We ran LAK on r2SCAN geometries on an In atom (neighbours O at 2.09, 2.16, 2.16, 2.31 and 2.57 Å; nearest metal Ga at 3.18 Å; 2.05 Å from the defect) with the most spin in its sphere at an O vacancy with one H 3.6 Å away (charge 0; as H on metal; the missing O was bonded to 1 In, 1 Ga and 2 Zn; the metals nearest to the vacant site are In at 2.0 Å, In at 2.0 Å, Zn at 2.1 Å, Ga at 2.6 Å and Zn at 3.3 Å) in amorphous multicomponent oxide with In, Ga and Zn cations in a mole ratio of 1:1:2 (remark: a learned potential made the glass; it may ionize in a larger cell; this form is never the stable one in HSE06) and found that its s-like net spin within the atom's PAW radius is 0.069 electrons, its on-site p spin magnetisation within the PAW radius is 0.044 electrons and its n_d↑ − n_d↓ in the atom's PAW sphere is 0.009 electrons. We ran r2SCAN meta-GGA on the O atom (of those within 4 Å) whose 1s level changes most at an O vacancy holding one H (charge -1; with two electrons trapped on metals) in non-crystalline In-Ga oxide of metal composition In:Ga = 1:5 (remark: such values missed their lab check; a learned potential made the glass; some sites may ionize in a larger cell; some sites aren't minima in HSE06; some sites include a lasting rearrangement of the glass; most sites are probably less stable than at charge +1) and found that its mean absolute nuclear quadrupole coupling constant C_Q of oxygen-17 across 29 sites is 4.85 MHz, its minimum magnitude of the ¹⁷O quadrupolar coupling constant C_Q over 29 sites is 2.75 MHz, its upper end of the range of ¹⁷O C_Q magnitudes across 29 sites is 6.55 MHz, its 1σ scatter of absolute ¹⁷O C_Q values over 29 sites is 1.05 MHz, its size of the quadrupole coupling C_Q of ¹⁷O, mean over the 12 sites where it's bonded to 3 Ga is 5.31 MHz and its unsigned ¹⁷O QCC (C_Q), avg. of the 10 O(1 In, 2 Ga) sites is 4.97 MHz. When Sb on Si's site with added H near the interface of nitrided SiO2 on the polar faces of 4H-SiC (3.1 Å into 4H-SiC from interface 1, Si face (0001) of 4H-SiC against nitrided SiO2) is calculated with r2SCAN meta-GGA (remark: one site in one model; a metastable level in HSE06; its depth differs with its charge; the same calculation in HSE06 missed its lab check), the E(+2/+1) − E_V in terms of the 4H-SiC valence band edge is 0.64 eV and the E(+1/0) − E_V in terms of the 4H-SiC valence band edge is 0.65 eV. When an O atom (bonded to 3 In; 2.95 Å from the defect) at interstitial H (charge -1; as a hydroxyl; nearest metals In at 2.5 Å, In at 2.6 Å, In at 2.8 Å, In at 2.9 Å and In at 3.0 Å) in am-In2O3 is calculated with r2SCAN meta-GGA (remark: not checked against measurements; a learned potential made the glass; it may ionize in a larger cell; metals trap two of the electrons, and in HSE06 such forms are almost never as stable as charge +1; includes a lasting rearrangement of the glass; without the cell's charged background, about 0.2 eV higher per unit of positive charge; with the core hole its sign may differ), the O 1s XPS binding energy shift (initial-state approximation) referenced to the mean of all O sites in the defect-free film is -0.44 eV and the O 1s binding energy shift in the initial-state approximation, relative to the same atom without the defect is -0.07 eV.